Calculated properties

Crystal; System; Method; Remark; Distance of closest approach (at 100 eV) [Å]; Distance of closest approach (at 300 eV) [Å]; Distance of closest approach (at 1000 eV) [Å]; Distance of closest approach (at 3000 eV) [Å]
neutral Cr atom interacting with a neutral Co atom in vacuum; lowest-lying state found, central collision (b = 0), energy in the centre-of-mass frame; scalar-relativistic MP2; not checked against measurements; 0.893; 0.698; 0.512; 0.3547